* gaseous LaHEt2, name: diethylhydridolanthanum: ωB97X-D3(BJ) centre-to-ligand La–H distance 2.181 angstrom, centre-to-ligand La–C distance 2.469 angstrom, angle subtended at La by two C atoms 113 deg, C–La–H interatomic angle 119 deg